First-principles data

A substitutional rhenium impurity at the magnesium site in magnesium oxide (net charge -1 e) was studied in HSE06, where its diagonal element of the isotropic on-site force-constant matrix of Re equals 24.6 eV/Å².

indium nitride [P63mc, no. 186] (B4 structure, fully relaxed (pure) shear in the (0001)[1-100] system) was studied in RPBE, where its true shear stress at a shear strain of 38.5% equals 9.68 GPa.